{"formula": "fluorite-type AuAl2", "case": "at 7.5 GPa", "xc": "LDA (VWN)", "DOS within ~0.2 eV of E_F [states/eV per atom]": 0.296, "Fermi-surface average of v_F [10⁵ m/s]": 10.91}
{"formula": "niningerite (MgS)", "case": "uniaxial strain ∥ [110]: +3%", "xc": "GW (G0W0@PBEsol)", "calculated minimum direct energy gap [eV]": 4.820}